Within r²SCAN, PbSc2Te3Se (Pnma) is found to have a magnetization M of 0.00 μ_B/atom. Within r2SCAN+rVV10, Te₄TlY (I4/mcm, #140) is found to have a magnetization M of 0.00 μ_B/atom.